[r2SCAN] W-for-Si substitution at the (112)[11̄0] symmetric tilt grain boundary in WSi₂ with the C11b structure, preferred site, one antisite in every 0.82 nm²: shortest W-Si bond length at the antisite atom = 2.41 Å, d_min(W-W) from the antisite atom = 2.60 Å, QTAIM charge of the W antisite atom = 0.31 e, site volume of the W antisite atom by Voronoi analysis = 16.2 Å^3
[r2SCAN] W substituting for Si at the coincidence interface of tetragonal WSi2(110) with Ti-terminated TiN(111), most stable site, one antisite atom per 0.71 nm², matched at 4:9 surface cells, rotated by 0.2°, TiN strained by 1.2% and 0.4% (remark: an idealized interface, with no sites tried inside the TiN): shortest W-Si bond length at the antisite atom = 2.61 Å, d_min(W-W) from the antisite atom = 2.62 Å, shortest W-Ti bond length at the antisite atom = 2.66 Å, shortest W-N bond length at the antisite atom = 3.38 Å, QTAIM charge of the W antisite atom = -0.20 e, W antisite Hirshfeld magnetic moment = 0.00 μ_B